Calculated properties

[TASK on r2SCAN+rVV10 geometries] tetragonal (P4mm) BaTiO₃(001) sandwiched between short-circuited Pt(001) electrodes, BaO-terminated film, 17 cation planes, fcc Pt electrodes clamped to the film lattice, abrupt monodomain model, top interface with a full layer of Pb on the outermost cation sites, polarization pointing into the bottom interface (remark: not checked against measurements): internal electric field along the film normal (positive along the polarization) = 1.0 MV/cm